First-principles data

Calculations on an O atom (neighbours In at 2.00 Å (which has 5 O), In at 2.09 Å (5 O), In at 2.13 Å (6 O)) in indium gallium oxide (amorphous, 2 In per 1 Ga) (defect-free, quenched sample 7, 1 eV broadening, energy scale calibrated to ZnO's measured peak) with r2SCAN with half a core hole (remark: not checked against measurements; a learned potential made the glass) yield an O K-edge XAS peak cross-section (1st of 2 peaks) of 0.89 Mb and a X-ray absorption cross-section σ at the 2nd of 2 O K-edge peaks of 0.90 Mb.
With DFT (PBEsol), we obtain for wurtzite AlN with Mg on 16.7% of the cation sites and Sn on 16.7% of the cation sites (stress-free, one quasi-random Al32Mg8Sn8N48 cell, uniform polarization reversal through the layered hexagonal structure) (remark: not checked against measurements) a ΔE_sw (switching barrier) of 196.1 meV per formula unit, an energy of the switched state referenced to the as-built state, dopants staying on the same sites of -6.4 meV per formula unit and a ½ΔP on switching, c-axis component of 125.9 μC/cm2.
Calculations on perovskite SrZrO3 with 1 Bi for Sr and 1 Na for Sr in 8 formula units (lowest arrangement found, stress-free, space group Pm, pseudocubic axes a ≤ b ≤ c) with DFT-LDA (remark: not checked against measurements; functionals give different space groups; the cell is polar, so this may be a frozen ferroelectric's response; includes local shifts around the defects) yield an ionic polarisation (point-charge model, formal valences) of 5.1 μC/cm2.
With r2SCAN meta-GGA, we obtain for antipolar Pbca-HfO2 with 6.25% of the host cations replaced by scandium and 1.56% of the oxygen sites left vacant to compensate (clamped to the polar phase's (111) plane at 0% biaxial strain, in its own lowest orientation, one quasi-random Hf30Sc2O63 cell) (remark: not checked against measurements) a calculated VBM–CBM gap (counting any defect levels) of 4.05 eV.
Calculations on an isolated Pb atom on 2×1-reconstructed Si(100) with each dimer atom capped by one Cl with r2SCAN+rVV10 (remark: this method missed its lab check on metal adatoms; the adatom is metastable, as it's lower once it enters or rearranges the surface; may depend on the cell and k-mesh) yield an adsorption energy relative to the free atom (negative = bound) of -1.516 eV.
With LAK on r2SCAN geometries, we obtain for a Zn atom (bonded to 4 O; 2.93 Å from the defect) at interstitial H (charge +1; as a hydroxyl; nearest metals Zn at 2.4 Å, Zn at 2.4 Å, Zn at 2.5 Å, Zn at 2.6 Å and In at 2.8 Å) in amorphous In-Zn oxide (In:Zn = 1:2) (remark: such values missed their lab check; a learned potential made the glass) a ⁶⁷Zn quadrupole coupling constant (C_Q) of -23.8 MHz.
Calculations on Si3H8 adsorbed on Ru/Si-terminated CsCl-type RuSi(110) precovered with 14.4 Si per nm² (0.97 nm² cell) with rev-vdW-DF2 (remark: this method missed its lab check on clean surfaces) yield a surface binding energy of the adsorbate, E_b (negative if bound) of -0.54 eV.
With HSE06 on r2SCAN geometries, we obtain for an In atom (bonded to 4 O; 1.74 Å from the defect) at an O vacancy with one H 3.7 Å away (charge -1; as H on metal; the missing O was bonded to 4 In; the metals nearest to the vacant site are Ga at 1.7 Å, In at 1.7 Å, In at 1.8 Å, In at 3.2 Å and Zn at 3.6 Å) in amorphous In-Ga-Zn-O (In:Ga:Zn = 4:1:1) (remark: such values missed their lab check, which had only other elements; a learned potential made the glass; it may ionize in a larger cell; metals trap two of the electrons, and in HSE06 such forms are almost never as stable as charge +1) a ¹¹⁵In quadrupole coupling C_Q (eQV_zz/h) of -148 MHz.
Calculations on an O atom (of a hydroxyl; neighbours Zn at 2.10 Å (which has 4 O), In at 2.21 Å (5 O), In at 2.28 Å (5 O); H at 1.007 Å; 1.01 Å from the defect) at interstitial H (charge +1; as a hydroxyl; nearest metals Ga at 2.5 Å, Zn at 2.6 Å, In at 2.7 Å, Zn at 2.8 Å and In at 3.0 Å) in amorphous In-Ga-Zn-O (In:Ga:Zn = 2:1:1) with r2SCAN with a full core hole (remark: such values missed their lab check; a learned potential made the glass; includes a lasting rearrangement of the glass) yield an E_onset(with defect) − E_onset(without defect) for the same atom's O K-edge absorption of 1.00 eV and an O K-edge XAS centroid shift vs. the same atom in the defect-free structure of 1.04 eV.
With RPBE, we obtain for a single tungsten adatom on Cu(111) whose surface layer is a quarter Si (remark: not checked against measurements; functionals disagree on its spin; the added element's arrangement is assumed) a minimum activation energy for surface diffusion by hopping of 1.074 eV and an adatom–surface atom exchange barrier, E_ex of 0.487 eV.
With HSE06 on r2SCAN geometries, we obtain for an O atom (bonded to 1 In and 3 Zn; 2.99 Å from the defect) at interstitial H (charge -1; as H on metal; nearest metals Zn at 1.6 Å, In at 1.9 Å, Ga at 3.4 Å, Zn at 3.5 Å and Zn at 3.5 Å) in amorphous In-Ga-Zn-O (In:Ga:Zn = 2:1:2) (remark: such values missed their lab check; a learned potential made the glass; usually not the lowest form at this charge; the sign means little, as η is near 1) an oxygen-17 quadrupolar coupling C_Q of 1.65 MHz.
With r2SCAN+rVV10, we obtain for SiH2(NHtBu)2 adsorbed on chlorinated rutile TiO2(110), with 2.6 terminal Cl and 2.6 bridging Cl per nm² (coverage 0.44 per nm², intact) (remark: at best metastable, as a reacted form is lower in r2SCAN+rVV10; a bond of the surface opens) a net Bader charge of the adsorbate of 0.16 e and a change in vacuum level on adsorption of -0.47 eV.
With r2SCAN+rVV10, we obtain for perovskite-phase SrTiO3 with 1 indium and 1 niobium co-substituted for titanium in every 8 formula units (lowest arrangement found, stress-free, space group P1) (remark: not checked against measurements) a mean bond distance around In of 2.106 Å, a d_min of In bonds of 2.099 Å, an In-site ECoN of 6, a largest deviation of In from its ideal lattice site of 0.02 Å and a largest deviation of O from its ideal lattice site of 0.44 Å.
Calculations on H solute at the Σ13 (510)/[001] symmetrical tilt grain boundary of bcc W (one solute atom per 0.77 nm²) with r2SCAN meta-GGA (remark: only its sign was checked against measurements) yield a Rice-Wang change in work of separation per solute atom, solute at its most stable site on either fracture surface (negative if embrittling) of -0.63 eV and a change in ideal work of separation per area, solute in its most stable free-surface site on either side of -0.13 J/m^2.
With PBEsol on HSE06 geometries, we obtain for Y incorporated on the Al sublattice neighboring Zr incorporated on the Al sublattice in wurtzite AlN (P6_3mc) (charge 0, spin 1/2, about Cs symmetry, nucleus: Al with 4 N at 1.86 to 1.90 Å, 3.21 Å from the atom with the most spin, mean of 2 alike) (remark: the isotropic part lacks core polarization) a ²⁷Al isotropic hyperfine coupling constant of 17.6 MHz and a ²⁷Al anisotropic hyperfine constant b (A∥ = a + 2b) of 1.16 MHz.
With DD-r2SCAN + one-dimensional multiphonon theory with HSE06 coupling, we obtain for Co incorporated on the Si sublattice in orthorhombic Si2N2O (Cmc2_1) (net spin 5 μB at charge 0 and 4 μB at charge -1) (remark: from an extrapolated curve; other routes probably dominate; such values missed their lab check badly, and real capture can be far faster) a hole trapping cross-section at 300 K, direct multiphonon mechanism, trap charge -1 before capture of 3.8e-18 cm².